We ran PBEsol on the neutral tin vacancy in SnSiO4 (space group Cmmm) (under +2% of biaxial strain in the (001) plane ({001} on the underlying tetragonal axes), 24-atom cell, from the pure elements) (remark: doubtful) and found that its formation energy is 9.3 eV.